First-principles data

## rhombohedral SrSnS2 [No. 166]
HSE06 results
calculated band gap E_g: 1.90 eV

## monoclinic In3AsTe3 [No. 6]
HSE06 results
calculated band gap E_g: 0.32 eV

## orthorhombic ScSCl [No. 59]
HSE06 results
calculated band gap E_g: 3.09 eV

## rhombohedral Na3AuS2 [No. 167]
DD-r2SCANH with spin-orbit coupling results
calculated band gap E_g: 4.42 eV

## SrNi2Ge [R-3m]
r2SCAN results
calculated band gap E_g: 0.00 eV

## rhombohedral magnesium tetraborate [No. 148]
HSE06 results
calculated band gap E_g: 7.55 eV

## TlAlF4 [I4/mcm]
HSE06 results
calculated band gap E_g: 5.46 eV

## PbLuCuSe2S [Cmcm]
an optimally tuned hybrid with spin-orbit coupling results
calculated band gap E_g: 2.03 eV

## orthorhombic TiGeO4 [No. 65]
r2SCAN results
calculated band gap E_g: 1.71 eV

## NaBiSe2 [R-3m]
HSE06 results
calculated band gap E_g: 1.69 eV

## BaSrSeS [R3m]
DD-RSH-CAM with spin-orbit coupling results
calculated band gap E_g: 3.59 eV

## orthorhombic BaAlH5 [No. 33]
G0W0 with spin-orbit coupling results
calculated band gap E_g: 4.68 eV

## tetragonal Ti2TcIn [No. 123]
r2SCAN results
calculated band gap E_g: 0.00 eV

## tetragonal CsRb3NaH5 [No. 129]
HSE06 results
calculated band gap E_g: 3.65 eV

## monoclinic RuAsTe [No. 14]
HSE06 results
calculated band gap E_g: 0.73 eV

## orthorhombic LiBeAs [No. 62]
HSE06+D3 results
calculated band gap E_g: 1.53 eV

## rhombohedral SrPtF6 [No. 148]
r2SCAN results
calculated band gap E_g: 3.23 eV

## orthorhombic LiMgH3 [No. 33]
GW (G0W0 from r2SCAN) results
calculated band gap E_g: 6.26 eV

## β-SrCN2 [R-3m]
HSE06 results
calculated band gap E_g: 4.35 eV

## double perovskite Cs2NaScBr6
HSE06 results
calculated band gap E_g: 4.54 eV

## CdClF [R-3m]
HSE06 results
calculated band gap E_g: 4.50 eV

## Ba8Hf7TiO24 [P4mm]
HSE06 results
calculated band gap E_g: 4.61 eV

## IrSiS [P21/c]
HSE06 results
calculated band gap E_g: 1.81 eV

## Tl3(BH4)Br2 [P3m1]
G0W0 with spin-orbit coupling results
calculated band gap E_g: 3.98 eV

## BaAgTeBr [P4/nmm]
r2SCAN+rVV10 results
calculated band gap E_g: 1.14 eV

## rhombohedral Rb2Au3Bi [No. 160]
HSE06 results
calculated band gap E_g: 0.00 eV

## orthorhombic barium iodide
HSE06 results
calculated band gap E_g: 4.19 eV

## trigonal BaSn(BO3)2 [No. 149]
HSE06 results
calculated band gap E_g: 4.60 eV

## monoclinic Na2Be3Al2F14 [No. 4]
r2SCAN+rVV10 results
calculated band gap E_g: 8.01 eV

## Li5AsSe4Br2 [Amm2]
HSE06 results
calculated band gap E_g: 2.20 eV

## BaSn4P5 [R-3m]
r2SCAN results
calculated band gap E_g: 0.00 eV

## PdPtSeBr2 [Cm], start: r²SCAN
GW (G0W0 from r2SCAN) results
calculated band gap E_g: 1.40 eV